{"formula": "SrPbSn2O6", "sg": "No. 121", "xc": "r²SCAN", "remark": "doubtful: the cell and its end members may not have kept one structure", "SrSnO3–PbSnO3 mixing energy (I4/mcm endmembers as reference) [meV atom⁻¹]": -1.750}